Computed values

Ga8P3As5 (R3m) / RPBE / calculated E$_{gap}$ 0.4 eV